crystal  symmetry  system  method  remark  result
(111) face of TiN with NH filling all positions of the missing next nitrogen layer  -  Cl atom (no bond to the surface; accepting 3 H bonds from N) of reacted HCl (split into Cl (with no bond to the surface) and H (on N)), adsorbed at a surface density of 1.08 × 10¹⁴ per cm²  r²SCAN on r²SCAN+rVV10 geometries  an idealized termination; other products may be lower  Q_Bader of Cl (ground state) -0.75 e; final-state Bader charge of Cl, including the core-hole charge 0.00 e; screening electrons gained by the adsorbate with the core hole (Bader count, which overstates charge transfer) 0.25
bare a-HfO₂  -  Cl atom (in Cl3Hf; bonded to Hf; Cl-Hf 2.34 Å) of reacted HfCl4 (split into Cl3Hf (on Hf and O) and Cl (on Hf)), adsorbed at a surface density of 0.84 × 10¹⁴ per cm²  r²SCAN on r²SCAN+rVV10 geometries  one small patch, and a learned potential made the glass; other products may be lower  Q_Bader of Cl (ground state) -0.62 e; final-state Bader charge of Cl, including the core-hole charge 0.10 e; screening electrons gained by the adsorbate with the core hole (Bader count, which overstates charge transfer) 0.20
clean anatase TiO₂(101)  -  Cl atom (bonded to Mo, and to Ti of the surface; Cl-Mo 2.86 Å, Cl-surface Ti 2.39 Å) of intact adsorbed MoOCl4, adsorbed at a surface density of 0.86 × 10¹⁴ per cm²  r²SCAN on r²SCAN+rVV10 geometries  partly dissociated, with a bond stretched by over 18%; at best metastable, as a reacted form is lower  Q_Bader of Cl (ground state) -0.63 e; final-state Bader charge of Cl, including the core-hole charge 0.04 e; screening electrons gained by the adsorbate with the core hole (Bader count, which overstates charge transfer) 0.24
α-quartz SiO2(10-10) with 7.6 vicinal silanols per nm²  -  Cl atom (bonded to Hf; 4.6 Å above the adsorbate-free surface's top heavy atom) of intact adsorbed HfCl4, coverage 0.76 per nm²  r²SCAN on r²SCAN+rVV10 geometries  -  Q_Bader of Cl (ground state) -0.58 e; final-state Bader charge of Cl, including the core-hole charge 0.12 e; screening electrons gained by the adsorbate with the core hole (Bader count, which overstates charge transfer) 0.09
Ti2N  P42/mnm  interstitial Cl, most stable site, Cl takes a site of N and pushes that atom out, Cl next to 6 Ti, host N displaced off the lattice sites  r²SCAN  -  Bader charge on Cl -1.52 e; chlorine atomic volume V from Bader partitioning 17.1 Å³
pristine (0001) facet of hexagonal-phase La₂O₃  -  Cl atom (bonded to 2 La of the surface; accepting an H bond from O) of reacted HCl (split into Cl (on La) and H (on O)), adsorbed at a surface density of 0.83 × 10¹⁴ per cm²  r²SCAN on r²SCAN+rVV10 geometries  other products may be lower  Q_Bader of Cl (ground state) -0.79 e
adsorbate-free Au(111)  -  Cl atom (in Cl4Mo; bonded to Mo; Cl-Mo 2.31 Å) of the adsorbed product of the step MoCl5 → MoCl4* + Cl*, adsorbed at a surface density of 0.86 × 10¹⁴ per cm²  r²SCAN on r²SCAN+rVV10 geometries  the real surface's full reconstruction is left out; the product may have lower forms  Q_Bader of Cl (ground state) -0.47 e; final-state Bader charge of Cl, including the core-hole charge 0.03 e; screening electrons gained by the adsorbate with the core hole (Bader count, which overstates charge transfer) 0.73
adsorbate-free Ti(0001)  -  Cl atom (bonded to 3 Ti of the surface) of the adsorbed product of the step MoCl5 → MoCl4* + Cl*, adsorbed at a surface density of 0.84 × 10¹⁴ per cm²  r²SCAN on r²SCAN+rVV10 geometries  the product may have lower forms  Q_Bader of Cl (ground state) -0.76 e; final-state Bader charge of Cl, including the core-hole charge -0.15 e; screening electrons gained by the adsorbate with the core hole (Bader count, which overstates charge transfer) 0.48
bare Si(111), with adatoms and rest atoms (2×2)  -  Cl atom (bonded to Si of the surface) of reacted MoO2Cl2 (split into ClMoO2 (on Si) and Cl (on Si)), coverage 0.65 per nm²  r²SCAN on r²SCAN+rVV10 geometries  the real surface's full reconstruction is left out; other products may be lower  Q_Bader of Cl (ground state) -0.76 e
alpha-Al₂O₃  -  Ge_Al–Cl_O pair, charge -2, atom: Cl with 3 Al at 2.11 to 2.22 Å, 1 Ge at 2.65 Å and 3 O at 2.71 to 2.73 Å, part of the defect  r²SCAN  -  QTAIM atomic charge of Cl in the ground state -0.93 e
OH/H-terminated Ge(100)-(2×1) (one of each per dimer, all OH on the same side of the dimer row)  -  Cl atom (bonded to Ge of the surface; accepting an H bond from O) of reacted HfCl4 (split into Cl3HHfO (with OH from the slab, on O) and Cl (on Ge)), adsorbed at a surface density of 0.78 × 10¹⁴ per cm²  r²SCAN on r²SCAN+rVV10 geometries  other products may be lower  Q_Bader of Cl (ground state) -0.55 e; final-state Bader charge of Cl, including the core-hole charge 0.07 e; screening electrons gained by the adsorbate with the core hole (Bader count, which overstates charge transfer) 0.31
adsorbate-free Pd(111)  -  Cl atom (bonded to 3 Pd of the surface) of reacted SiCl4 (split into Cl3Si (on Pd) and Cl (on Pd)), adsorbed at a surface density of 0.95 × 10¹⁴ per cm²  r²SCAN on r²SCAN+rVV10 geometries  other products may be lower  Q_Bader of Cl (ground state) -0.37 e; final-state Bader charge of Cl, including the core-hole charge 0.01 e; screening electrons gained by the adsorbate with the core hole (Bader count, which overstates charge transfer) 0.66
O-covered Ir(111) (0.25 ML, fcc sites, 2×2)  -  Cl atom (bonded to Si) of intact adsorbed SiCl2, adsorbed at a surface density of 0.98 × 10¹⁴ per cm²  r²SCAN on r²SCAN+rVV10 geometries  a bond of the surface opens  Q_Bader of Cl (ground state) -0.73 e; final-state Bader charge of Cl, including the core-hole charge -0.03 e; screening electrons gained by the adsorbate with the core hole (Bader count, which overstates charge transfer) 0.70
adsorbate-free Cu(111)  -  Cl atom (in a molecule with no bond to the surface; bonded to Si; one of 3 alike) of intact adsorbed Si(nPr)Cl3, adsorbed at a surface density of 1.14 × 10¹⁴ per cm²  r²SCAN on r²SCAN+rVV10 geometries  at best metastable, as a reacted form is lower  Q_Bader of Cl (ground state) -0.76 e; final-state Bader charge of Cl, including the core-hole charge -0.07 e; screening electrons gained by the adsorbate with the core hole (Bader count, which overstates charge transfer) 0.36; spread of the Cl 2p3/2 initial-state shifts across like atoms (highest minus lowest) 0.21 eV
clean C54 TiSi₂(001) surface  -  Cl atom (bonded to P; one of 3 alike) of intact adsorbed PCl3, adsorbed at a surface density of 0.64 × 10¹⁴ per cm²  r²SCAN on r²SCAN+rVV10 geometries  the thin slab distorts; the surface is metastable, as it has a lower form; at best metastable, as a reacted form is lower  Q_Bader of Cl (ground state) -0.55 e; final-state Bader charge of Cl, including the core-hole charge 0.01 e; screening electrons gained by the adsorbate with the core hole (Bader count, which overstates charge transfer) 0.79
adsorbate-free Mo(110)  -  Cl atom (bonded to 3 Mo of the surface; one of 4 alike) of reacted WCl6 (split into Cl2W (on Mo) and 4 × Cl (on Mo)), adsorbed at a surface density of 0.89 × 10¹⁴ per cm²  r²SCAN on r²SCAN+rVV10 geometries  other products may be lower  Q_Bader of Cl (ground state) -0.63 e; final-state Bader charge of Cl, including the core-hole charge -0.10 e; screening electrons gained by the adsorbate with the core hole (Bader count, which overstates charge transfer) 0.56; spread of the Cl 2p3/2 initial-state shifts across like atoms (highest minus lowest) 0.15 eV